Compound	Space group	Case	Functional	Remark	Total magnetic moment per atom [μB/atom]
strontium calcium cobalt sulfide (Sr₂CaCoS₆)	P2₁/c, monoclinic	AFM, alternating (001) planes	HSEsol	-	0.00
VW₂S₅Te	P3m1, trigonal	same cell size and shape as W₂ZrS₅Te	LDA	-	0.05
zinc copper aluminum oxide (ZnCuAl₄O₈)	F4̄3m, cubic	pressurized to 8 GPa	PBEsol	-	0.07
Fe-Co-Ni compound Fe₉Co₂Ni	P4/mmm, tetragonal	-	r²SCAN	-	2.42
FeHfBC	P4/nmm, tetragonal	-	PBEsol	not the ground state	0.30
CrHf₄CN₄	I4mm, tetragonal	-	HSE06	-	0.33
CuCrO₄ (copper(II) chromate)	Cmcm, orthorhombic	+1.6% [100] uniaxial strain	r²SCAN	-	0.17
neptunium palladium silicide (NpPd₂Si₂)	I4/mmm, tetragonal	+3.6% biaxial (110) strain at constant perpendicular cell length	LDA	not the ground state	0.76
barium ruthenium lead sulfide (Ba₂RuPbS₆)	P4/mmm, tetragonal	pressurized to 3 GPa	mBEEF	-	0.31
Fe5Co2Ni	R3m	+3.6% biaxial strain in the (0001) plane, other dimensions held	PBEsol	-	2.17
Mn-Pd-Ni compound Mn₄Pd₃Ni	I4/mmm, tetragonal	same cell size and shape as Mn₄Co₃Ni	HSE12s	-	2.39
Mn₂GeI₆	P3̄1m, trigonal	-	HSE06	-	1.11
Mn-Pd-Pt-Ni compound Mn₄PdPtNi₄	P4/m, tetragonal	-	r²SCAN+rVV10	-	1.84
cesium thulium oxide (CsTmO₂)	R3̄m, rhombohedral	-	r²SCAN	-	0.50
Y-Ni-Mn-Al compound Y₃Ni₂MnAl₃	P6̄2m, hexagonal	ε_biax = -1.5% in the (0001) plane	r²SCAN	-	0.38
Fe2Ir2Co2GaSi	P-4m2	-	HSE06	-	1.36